DFT results

With r2SCAN molecular dynamics, we obtain for a recoiling C atom in SiC [F-43m] (bonded to 4 Si, 184-atom cell at 0 K, kicked along [1 0.08 0.09], 55° from pointing at a bonded neighbour, on a line that passes 0.5 Å from the C atom 4.3 Å ahead, one trajectory after a recoil of 22.6 eV) a PKA kinetic energy at t = 24.09 fs of 3.15 eV, a PKA kinetic energy at t = 35.84 fs of 1.18 eV, a PKA kinetic energy at t = 53.47 fs of 1.29 eV, a PKA kinetic energy at t = 81.38 fs of 1.24 eV, a PKA kinetic energy at t = 120.21 fs of 1.23 eV and a PKA kinetic energy at t = 181.32 fs of 0.46 eV.